- monoclinic hafnium oxide (P21/c), defect pair of Hf-site W and Hf-site Al (WHf–AlHf), charge -1, spin 1, about C1 symmetry, nucleus: O with 1 W at 2.14 Å and 3 Hf at 2.15 to 2.26 Å, 2.14 Å from the atom with the most spin: r²SCAN on HSE06 geometries (remark: in a test radical the isotropic part was over 25% off the all-electron value) isotropic ¹⁷O hyperfine coupling a -3.13 MHz, axial ¹⁷O hyperfine coupling b (A∥ = a + 2b) 2.09 MHz
- monoclinic zirconia (P21/c), defect pair of Zr-site La and O-site F (LaZr–FO), charge +1, spin 1/2, on the O site with 3 Zr at a mean 2.09 Å, about C1 symmetry, nucleus: O with 2 Zr at 2.06 to 2.12 Å, 1 O at 2.10 Å and 1 La at 2.36 Å, with the most spin: HSE06 (remark: a lower, rearranged state exists) isotropic ¹⁷O hyperfine coupling a -58.3 MHz, axial ¹⁷O hyperfine coupling b (A∥ = a + 2b) -79.9 MHz, quadrupole coupling eQVzz/h of ¹⁷O -8.10 MHz, field-gradient asymmetry η 0.28, net spin on the atom (in its Voronoi cell) 0.485 electrons, net s spin on the atom (in its PAW sphere) 0.010 electrons